transition-state theory on rev-vdW-DF2//r²SCAN+rVV10 (no better than guessing on published processes) gives the initial uptake of PCl3 with no inhibitor on bare Si(100), with buckled dimers (p(2×2)) versus methylated amorphous SiO2 (a model of SiOCH), with 2.8 Si-CH3 and 1.4 OH per nm² (partial pressure of the precursor: 10 Pa) (remark: this method missed its lab check on sticking probabilities; first steps on ideal surfaces, not a film's selectivity; one patch of a glass that a learned potential made; the slab may have a lower form; this approach missed its lab check on selectivity; uptake on bare Si may be too high) a log10 of the uptake rate on bare Si over that on SiOCH (400 °C) of 11.5, a log10 of the uptake rate on bare Si over that on SiOCH (500 °C) of 10.5 and a log10 of the uptake rate on bare Si over that on SiOCH (600 °C) of 9.5.